When the reaction O-H* + CrO2Cl2 → O-CrO2Cl* + HCl (first ligand exchange) on alpha-cristobalite SiO₂ (101) surface, single silanol coverage 4.9 /nm² (cell cross-section 1.63 nm² parallel to the surface) is calculated with transition-state theory on r2SCAN+rVV10 (remark: this method missed its lab check on barriers), the log10(rate/s⁻¹) per free site from the gas at 1 Torr, 100 °C is -3.4, the log10(rate/s⁻¹) per free site from the gas at 1 Torr, 200 °C is -2.6, the log10(rate/s⁻¹) per free site from the gas at 1 Torr, 300 °C is -2.1, the log10(rate/s⁻¹) per free site from the gas at 1 Torr, 400 °C is -1.8, the log₁₀ of the first-order rate constant for reaction from the adsorbed state, in s⁻¹, at 100 °C is 3.0 and the log₁₀ of the first-order rate constant for reaction from the adsorbed state, in s⁻¹, at 200 °C is 4.8.